First-principles data

- Si(100)-(2×1):Br with one Br per dimer atom, etch step (*Si)2(*SiBr)SiBr + H2O(g) → (*Si)2SiBr(OH) + *SiHBr (H2O breaking the Si-Si dimer bond), periodic slab with a lateral area of 1.18 nm²: transition-state theory on r2SCAN+rVV10 (remark: this method missed its lab check on barriers) log10 of the rate of crossing the barrier in s⁻¹ (from the gas at 1 Torr, per free site, 25 °C) -22.8, log10 of the rate of crossing the barrier in s⁻¹ (from the gas at 1 Torr, per free site, 250 °C) -12.1, log10 of the rate of crossing the barrier in s⁻¹ (from the gas at 1 Torr, per free site, 600 °C) -6.3, log10 of the rate constant of crossing the barrier in s⁻¹ (from the adsorbed state, 25 °C) -17.9, log10 of the rate constant of crossing the barrier in s⁻¹ (from the adsorbed state, 250 °C) -6.3
- clean (111) surface of silver, etch step HCl(g) → Cl (on 3 Ag) + H (on 3 Ag) (HCl breaking its H-Cl bond), lateral cell area of 1.15 nm²: transition-state theory on r2SCAN+rVV10 (remark: not checked against measurements) log10 of the rate of crossing the barrier in s⁻¹ (from the gas at 1 Torr, per free site, 25 °C) 1.9, log10 of the rate of crossing the barrier in s⁻¹ (from the gas at 1 Torr, per free site, 250 °C) 2.7, log10 of the rate of crossing the barrier in s⁻¹ (from the gas at 1 Torr, per free site, 600 °C) 3.4, log10 of the rate constant of crossing the barrier in s⁻¹ (from the adsorbed state, 25 °C) 6.3, log10 of the rate constant of crossing the barrier in s⁻¹ (from the adsorbed state, 250 °C) 8.7, log10 of the rate constant of crossing the barrier in s⁻¹ (from the adsorbed state, 600 °C) 10.0
- silanol-terminated alpha-cristobalite SiO$_2$ (101) surface, 4.9 OH nm⁻², all single silanols, etch step (*O)3Si(OH) + SF4(g) → (*O)3SiF + SF3(OH)(g) (SF4 replacing OH), lateral cell area of 1.63 nm²: transition-state theory on rev-vdW-DF2//r2SCAN+rVV10 (remark: r2SCAN+rVV10 missed its lab check on barriers) log10 of the rate of crossing the barrier in s⁻¹ (from the gas at 1 Torr, per free site, 25 °C) -7.6, log10 of the rate of crossing the barrier in s⁻¹ (from the gas at 1 Torr, per free site, 250 °C) -4.2, log10 of the rate of crossing the barrier in s⁻¹ (from the gas at 1 Torr, per free site, 600 °C) -2.3, log10 of the rate constant of crossing the barrier in s⁻¹ (from the adsorbed state, 25 °C) -2.4, log10 of the rate constant of crossing the barrier in s⁻¹ (from the adsorbed state, 250 °C) 3.3, log10 of the rate constant of crossing the barrier in s⁻¹ (from the adsorbed state, 600 °C) 6.3
- (100) surface of Si$_{0.5}$Ge$_{0.5}$ in the 2×1 reconstruction with one H at each end of every dimer, etch step (*GeH)(*Si)2Si(OH) + H2O(g) → (*Si)2Si(OH)2 + *GeH2 (H2O breaking the Si-Ge dimer bond), Si site, nearest neighbors before the step: O 1.66 Å, Si 2.35 Å, Si 2.36 Å, Ge 2.47 Å, bond broken: 2.47 Å, cell area: 1.22 nm²: transition-state theory on HSE06-D3(BJ)//r2SCAN+rVV10 with a ωB97M-V cluster correction (remark: r2SCAN+rVV10 missed its lab check on barriers; one random arrangement of the alloy) log10 of the rate of crossing the barrier in s⁻¹ (from the gas at 1 Torr, per free site, 25 °C) -11.5, log10 of the rate of crossing the barrier in s⁻¹ (from the gas at 1 Torr, per free site, 250 °C) -5.7, log10 of the rate of crossing the barrier in s⁻¹ (from the gas at 1 Torr, per free site, 600 °C) -2.5, log10 of the rate constant of crossing the barrier in s⁻¹ (from the adsorbed state, 25 °C) -7.6, log10 of the rate constant of crossing the barrier in s⁻¹ (from the adsorbed state, 250 °C) 0.6, log10 of the rate constant of crossing the barrier in s⁻¹ (from the adsorbed state, 600 °C) 4.9
- H-covered Ge(110), reaction BCl3(g) + H* → BCl2* + HCl(g) (exchange with a surface group; the two bonds swap partners) at a surface Ge atom, 1.36 nm² cell: transition-state theory on ωB97M-V//r2SCAN+rVV10 (remark: not checked against measurements) log10 of the rate of crossing the barrier in s⁻¹ (from the gas at 1 Torr, per free site, 300 °C) -13.0, log10 of the rate of crossing the barrier in s⁻¹ (from the gas at 1 Torr, per free site, 400 °C) -10.7, log10 of the rate of crossing the barrier in s⁻¹ (from the gas at 1 Torr, per free site, 500 °C) -9.0, log10 of the rate constant of crossing the barrier in s⁻¹ (from the adsorbed state, 300 °C) -5.0, log10 of the rate constant of crossing the barrier in s⁻¹ (from the adsorbed state, 400 °C) -2.4, log10 of the rate constant of crossing the barrier in s⁻¹ (from the adsorbed state, 500 °C) -0.5
- (0001) surface of β-Si$_3$N$_4$ covered with NH$_2$ (6.0 nm⁻²) and NH (6.0 nm⁻²), reaction N-SiH3* + NH2 → N-SiH2* + NH3 (hydrogen abstraction by a radical; following N-H* + SiH3(NiPr2) → N-SiH3* + HNiPr2; the grafted Si is bonded to one NH of the surface), periodic cell with a 1.50 nm² cross section: transition-state theory on rev-vdW-DF2//r2SCAN+rVV10 (remark: not checked against measurements) log10 of the rate of crossing the barrier in s⁻¹ (from the gas at 1 Torr, per free site, 300 °C) 5.0, log10 of the rate of crossing the barrier in s⁻¹ (from the gas at 1 Torr, per free site, 400 °C) 4.8
- HfF$_4$(100) with an extra HfF$_4$ formula unit, ligand transfer F* + SiHCl(CH3)2 → Cl* + SiHF(CH3)2, which hands Cl to the added Hf atom (originally bonded to 6 F), lateral cell area of 1.52 nm²: transition-state theory on HSE06-D3(BJ)//r2SCAN+rVV10 (remark: r2SCAN+rVV10 missed its lab check on barriers) log10 of the rate of crossing the barrier in s⁻¹ (from the gas at 1 Torr, per free site, 150 °C) -0.8, log10 of the rate of crossing the barrier in s⁻¹ (from the gas at 1 Torr, per free site, 250 °C) -0.6, log10 of the rate of crossing the barrier in s⁻¹ (from the gas at 1 Torr, per free site, 350 °C) -0.5, log10 of the rate constant of crossing the barrier in s⁻¹ (from the adsorbed state, 150 °C) 2.9, log10 of the rate constant of crossing the barrier in s⁻¹ (from the adsorbed state, 250 °C) 4.7, log10 of the rate constant of crossing the barrier in s⁻¹ (from the adsorbed state, 350 °C) 6.0
- hydrogen-covered 4H-SiC(0001), reaction CH4(g) + H* → CH3* + H2(g) (exchange with a surface group; the two bonds swap partners) at a surface Si atom, 0.98 nm² slab cell: transition-state theory on HSE06-D3(BJ)//r2SCAN+rVV10 (remark: not checked against measurements) log10 of the rate of crossing the barrier in s⁻¹ (from the gas at 1 Torr, per free site, 1100 °C) -8.1, log10 of the rate of crossing the barrier in s⁻¹ (from the gas at 1 Torr, per free site, 1350 °C) -6.3, log10 of the rate of crossing the barrier in s⁻¹ (from the gas at 1 Torr, per free site, 1600 °C) -4.9